First-principles data

- monoclinic Rh₅Zn in C2/m: r²SCAN interband ε2 (3 eV) 17, interband ε2 (5 eV) 5.3
- Ba2VF8 in C2/m: r2SCAN+U hole mass (at 8° from the normal to the ab plane) 8.6 m_e, hole mass (at 8° from a) 11 m_e
- AgScSe2 in P-421m: r²SCAN volume 21.9 Å³/atom
- triclinic MgAgAl₃ in P-1: r²SCAN energy of formation 0.02 eV/atom
- monoclinic C₉H₁₂O₅ in P2₁: HSE06 calculated band gap 6.33 eV
- P4O6Se in P21/c: r2SCAN+rVV10 nearest neighbours (P–O) 1.60 Å, nearest neighbours (P–Se) 2.05 Å
- Sr2TmSbO6 in P21/c, 121Sb Mössbauer spectrum: r²SCAN isomer shift against InSb (Sb) 8.47 mm/s, quadrupole coupling (Sb) -0.31 mm/s, field gradient Vzz (Sb) 0.71 ×10²¹ V/m², field gradient's asymmetry (Sb) 0.79
- orthorhombic NbO(N₂H₆)F₅·H₂O in Pnma: r2SCAN+rVV10 electron mass (along b) 12 m_e, electron mass (along a) 40 m_e
- BiAuSe2 in R-3m: r2SCAN+rVV10 electron density of states mass 0.40 m_e, effective density of conduction states at 300 K 6.3e+18 per cm³, distance to the next conduction band 1.20 eV, hole mass 0.74 m_e, hole density of states mass 4.3 m_e, effective density of valence states at 300 K 2.2e+20 per cm³
- La2Pd4ZnGe3 in P-4m2: r²SCAN shear modulus 28.1 GPa, Young's modulus 77.9 GPa, Poisson ratio 0.39, density 8.46 g/cm³, hydrostatic bulk modulus 114 GPa, universal anisotropy index 2.2
- triclinic La₁₁V₄O₂₆ in P-1: r2SCAN+U elastic constant (C11) 169 GPa, elastic constant (C12) 74.1 GPa, elastic constant (C13) 62.9 GPa, elastic constant (C22) 154 GPa, elastic constant (C23) 69.7 GPa, elastic constant (C33) 127 GPa
- TlNiF6 in P-1: r2SCAN+U hole mass (at 5° from [1−11]) 1.1 m_e, hole mass (at 22° from [1−1−1]) 3.0 m_e, hole mass (at 17° from [110]) 4.2 m_e
- tetragonal Ba₂La₂Cu₂Ti₂O₁₁ in P4/mmm: r2SCAN+U field gradient Vzz (Ba) 3.69 ×10²¹ V/m², field gradient's asymmetry (Ba) 0.00, quadrupole coupling size (Ba) 21.0 MHz, highest NQR line (Ba) 10.5 MHz, field gradient Vzz (Cu) -11.5 ×10²¹ V/m², field gradient's asymmetry (Cu) 0.00
- rhombohedral Y₃Rh₈Sn in R3m: r²SCAN field gradient Vzz (Sn) -0.70 ×10²¹ V/m², field gradient's asymmetry (Sn) 0.00
- Ag6Se2S in C2/c: r²SCAN nearest neighbours (Ag–S) 2.40 Å, nearest neighbours (Ag–Se) 2.53 Å
- Ti3Ta2Mo3 in Immm: r²SCAN permittivity at 633 nm (ε1) -2.0, permittivity at 633 nm (ε2) 24